Simulation summary

Formula	Space group	Functional	Atomic volume [Å^3/atom]
Ag2Cu5	I4/mmm	EAM (force field)	13.8